Q: What does WC give for HfMoO₇Sr₃ in I4mm?
A: The theoretical bandgap energy is 0.00 eV.